DFT results

## overlayer of NH2 on the Si-terminated hexagonal MoSi2(10-11) surface, 1.07 nm² surface supercell
rev-vdW-DF2 results
remark: not checked against measurements
mean formation energy per adsorbate at 0.9 per nm², against NH3(g) and H2(g): -1.24 eV
mean formation energy per adsorbate at 3.7 per nm², against NH3(g) and H2(g): -0.99 eV

## Br adlayer on the mixed Hf/N-terminated HfN(100) surface, 1.03 nm² surface supercell
rev-vdW-DF2 results
remark: not checked against measurements; the program warned about an electronic state
E_form per adsorbate (mean, 1.0 nm⁻², Br2(g) reference): -3.02 eV
E_form per adsorbate (mean, 1.9 nm⁻², Br2(g) reference): -2.96 eV
E_form per adsorbate (mean, 3.9 nm⁻², Br2(g) reference): -2.87 eV
E_form per adsorbate (mean, 4.9 nm⁻², Br2(g) reference): -2.84 eV
E_form per adsorbate (mean, 5.8 nm⁻², Br2(g) reference): -2.72 eV
E_form per adsorbate (mean, 7.8 nm⁻², Br2(g) reference): -2.62 eV

## overlayer of F atoms on β-Mo2N(001) (mixed Mo/N termination), 1.08 nm² surface supercell
r²SCAN+rVV10//rev-vdW-DF2 results
remark: not checked against measurements; the surface itself rearranges; at best metastable in rev-vdW-DF2; may be far too high, as forms that rebuild the surface were set aside
E_form per adsorbate (mean, 20.4 nm⁻², F2(g) reference): -3.34 eV

## layer of CN adsorbed on the nitrogen-terminated (10-11) face of epsilon-TaN, 1.12 nm² surface supercell
r²SCAN+rVV10//rev-vdW-DF2 results
remark: not checked against measurements; at best metastable in rev-vdW-DF2; a forced packing, past saturation; lies above a mixture of thinner and denser layers in rev-vdW-DF2
mean formation energy per adsorbate at 11.6 per nm², referenced to CH4(g), NH3(g) and H2(g): 2.94 eV

## F adlayer on the mixed Al/Rh-terminated RhAl(110) surface, 1.01 nm² surface supercell
r²SCAN+rVV10//rev-vdW-DF2 results
remark: not checked against measurements; the surface itself rearranges; may be far too high, as forms that rebuild the surface were set aside
E_form per adsorbate (mean, 11.9 nm⁻², F2(g) reference): -3.76 eV

## layer of adsorbed F atoms on Ni/Si-terminated NiSi(010) (lattice parameters b < a < c), 1.16 nm² surface supercell
rev-vdW-DF2 results
remark: not checked against measurements; at best metastable in rev-vdW-DF2; lies above a mixture of thinner and denser layers in rev-vdW-DF2
E_form per adsorbate (mean, 7.8 nm⁻², F2(g) reference): -4.08 eV
E_form per adsorbate (mean, 8.7 nm⁻², F2(g) reference): -3.96 eV

## an adlayer of NH2 on Ni-terminated δ-Ni2Si(100) (axes b < a < c), 1.05 nm² cell
rev-vdW-DF2 results
remark: not checked against measurements
mean formation energy per adsorbate at 1.0 per nm², against NH3(g) and H2(g): -0.80 eV
mean formation energy per adsorbate at 3.8 per nm², against NH3(g) and H2(g): -0.64 eV
mean formation energy per adsorbate at 5.7 per nm², against NH3(g) and H2(g): -0.51 eV
mean formation energy per adsorbate at 7.6 per nm², against NH3(g) and H2(g): -0.39 eV
mean formation energy per adsorbate at 9.6 per nm², against NH3(g) and H2(g): -0.24 eV

## an adlayer of atomic N on Al-terminated RuAl(100), 1.07 nm² cell
RPBE//rev-vdW-DF2 results
remark: not checked against measurements
E_form per adsorbate (mean, 0.9 nm⁻², N2(g) reference): -0.27 eV
E_form per adsorbate (mean, 11.2 nm⁻², N2(g) reference): -0.28 eV

## an adlayer of EtCp on Si-terminated CoSi2(111), 1.12 nm² cell
RPBE//rev-vdW-DF2 results
remark: not checked against measurements; the surface itself rearranges; the thin slab's top layer has slid
mean formation energy per adsorbate at 4.5 per nm², against CH4(g) and H2(g): 9.23 eV

## an adlayer of acac on Rh(211), 1.78 nm² cell, acac: acetylacetonate
r²SCAN+rVV10//rev-vdW-DF2 results
remark: not checked against measurements; the slab's lower magnetic state isn't used
mean formation energy per adsorbate at 3.9 per nm², referenced to CH4(g), H2O(g) and H2(g): 5.03 eV

## atomic chlorine overlayer on the silicon-terminated (210) face of TiSi (unit cell with b < c < a), 0.97 nm² surface supercell
rev-vdW-DF2 results
remark: not checked against measurements
E_form per adsorbate (mean, 8.2 nm⁻², Cl2(g) reference): -2.01 eV
E_form per adsorbate (mean, 10.3 nm⁻², Cl2(g) reference): -1.76 eV

## CHC adlayer on the Si-terminated WSi2(112) surface (tetragonal phase), 1.24 nm² surface supercell
r²SCAN+rVV10//rev-vdW-DF2 results
remark: not checked against measurements; the surface itself rearranges; a forced packing, past saturation
mean formation energy per adsorbate at 13.7 per nm², against CH4(g) and H2(g): 4.23 eV
mean formation energy per adsorbate at 14.5 per nm², against CH4(g) and H2(g): 4.52 eV